First-principles data

MgN2 (I4/mmm, No. 139) / r²SCAN (remark: the magnetic order is undecided) / largest atomic moment 0.18 μB / magnetisation 0.30 T / size of the spin polarisation at Fermi level 13 % / lead of parallel spins over the best other order 1 meV per magnetic atom